CH3NHC adsorbed on the Ru (0001) facet by rev-vdW-DF2 (remark: this method missed its lab check) => E_f [CH4(g)/NH3(g)/H2(g) reference] 1.14 eV